{"formula": "hcp silver", "sg": "P63/mmc, hexagonal", "experiment": "Ag (Fm-3m): bulk modulus = 100 GPa (approximate value)", "xc": "HISS", "incompressibility [GPa]": 89}
{"formula": "intermetallic TiWCoAg", "sg": "Pm, monoclinic", "xc": "r2SCAN meta-GGA", "incompressibility [GPa]": 170}
{"formula": "Br2 Cl2 Li1 Tl1", "sg": "Cm, monoclinic", "case": "superlattice with a 1 + 1 repeat", "xc": "PET-OMat-S+D3(BJ) (machine-learned potential)", "incompressibility [GPa]": 17}
{"formula": "Ga1 Ge1 Si1 Y1", "sg": "P4/mmm, tetragonal", "case": "superlattice with a 1 + 1 repeat", "xc": "DFT (PBEsol)", "incompressibility [GPa]": 84}
{"formula": "B1 lead(II) sulfide", "experiment": "bulk modulus = 52.88 GPa (galena, 298 K)", "xc": "GAM", "incompressibility [GPa]": 46}
{"formula": "intermetallic Zr2Ta2FeCo", "sg": "P422, tetragonal", "case": "superlattice with a 2 + 2 repeat", "xc": "EAM (force field)", "remark": "doubtful: it relaxed to a cell whose proportions differ from the given one's by over 8%", "incompressibility [GPa]": 149}
{"formula": "ZnCdSe2 (zinc cadmium selenide)", "sg": "R3m, rhombohedral", "case": "superlattice with a 1 + 1 repeat", "xc": "r2SCAN meta-GGA", "incompressibility [GPa]": 57}
{"formula": "MgAgAs-type YbPdSb", "xc": "SevenNet-l3i5 (machine-learned potential)", "incompressibility [GPa]": 64}
{"formula": "aluminum antimonide", "sg": "P63/mmc, hexagonal", "experiment": "AlSb (zincblende, F-43m): bulk modulus = 59 GPa", "xc": "r2SCAN meta-GGA", "incompressibility [GPa]": 67}
{"formula": "Cu1 In1 S1 Se1", "sg": "Pmm2, orthorhombic", "case": "superlattice with a 1 + 1 repeat", "xc": "DFT-LDA", "incompressibility [GPa]": 75}
{"formula": "Al1 Hf1 N1 Ti1 Zr1", "sg": "Pmma, orthorhombic", "case": "superlattice with a 2 + 2 repeat", "xc": "PET-OMat-S (machine-learned potential)", "incompressibility [GPa]": 134}
{"formula": "diplatinum silicide", "sg": "I4/mmm, tetragonal", "xc": "r2SCAN meta-GGA", "incompressibility [GPa]": 228}
{"formula": "intermetallic Ni2ZrTi", "sg": "P-1, triclinic", "case": "superlattice with a 4 + 4 repeat", "xc": "EAM (force field)", "remark": "doubtful: it relaxed to a cell whose proportions differ from the given one's by over 8%", "incompressibility [GPa]": 123}
{"formula": "Ir3PtCoNi", "sg": "Pm", "case": "1 + 1 superlattice", "xc": "PET-OMat-S (machine-learned potential)", "incompressibility [GPa]": 263}
{"formula": "CaMgPb2P4 (calcium magnesium lead phosphide)", "sg": "I-4, tetragonal", "case": "superlattice with a 1 + 1 repeat", "xc": "PET-OMAD-S+D3(BJ) (machine-learned potential)", "incompressibility [GPa]": 49}
{"formula": "As1 Cr4 P1", "sg": "P4/mmm, tetragonal", "case": "superlattice with a 1 + 1 repeat", "xc": "r2SCAN meta-GGA", "remark": "not the ground state; doubtful", "incompressibility [GPa]": 96}